Computed values

formula, symmetry, method, remark, result
I-42d AgInTe2(001) on Ibam SiS2(010), -, r2SCAN+rVV10, -, work of separation 0.102 J/m²; shortest distance across 3.65 Å; interface dipole 0.0449 eV
TaC(100)/LuNbO₄(110) stack, -, r2SCAN+rVV10, this method failed a lab check: work of separation, work of separation 1.10 J/m²
Mn₃Ga(001)/bcc W(110) stack, -, r2SCAN+rVV10, -, work of separation 5.34 J/m²; shortest distance across 2.59 Å; contact potential -0.674 eV
RbAu(110)/CsAu(110) stack, -, r2SCAN+rVV10, -, work of separation 0.597 J/m²; shortest distance across 3.51 Å; interface dipole 0.102 eV
WS₂(0001) with a RuAl₂(001) overlayer, -, r2SCAN+rVV10 with HSE06 band edges, -, valence offset (film less substrate) 1.08 eV; conduction offset (film less substrate) 0.169 eV
"P4/mmm TaRu(101) on P6/mmm TaB2(10-11), fit 3", -, r2SCAN+rVV10, -, work of separation 3.80 J/m²; shortest distance across 2.17 Å; contact potential 0.118 eV
"TiSe₂(0001)/cubic CdS(100) stack, lattice match 2", -, r2SCAN+rVV10, this method failed a lab check: work of separation, work of separation 0.333 J/m²
rhombohedral Sc₂MoAl₃, R-3m, r2SCAN, -, work of adhesion to Cu(001) by r2SCAN 2.96 J/m²